Calculations on Li2CaMgI6 (R3) with vdW-DF (remark: doubtful) yield a mean electron effective mass of 1.41 electron masses.